DFT results

Task: estimate the HSE06 result for C4H7BrINTe2 in Cc, no. 9 (+1% uniaxial strain along [001]).
Answer: calculated lowest direct band-gap energy E_dir 2.792 eV, hole effective mass mh* harmonically averaged over directions 2.357 m_e, energy difference ΔE with respect to the unstrained lattice 0.051 meV/atom and uniaxial normal stress (compression negative) 0.050 GPa